Simulation summary

PBE0-1/3 run on AgNCO (space group P2_1/m, No. 11) finished: calculated maximum gap around the Fermi energy = 5.929 eV, calculated energy gap between occupied and unoccupied states = 5.929 eV